Computed values

r2SCAN meta-GGA predicts that NpC$_6$ [P4/mmm] (remark: not the ground state) has a net moment of 0.00 μB per atom.
rev-vdW-DF2+SOC gives Hf$_3$VSe$_7$Te [P3m1] a net moment of 0.09 μB per atom.
PBEsol+U predicts that CuWO$_3$F$_2$ [P2$_1$/m] has a net moment of 0.14 μB per atom.
DFT (PBEsol) predicts that zircon-type uranous silicate has a net moment of 0.33 μB per atom.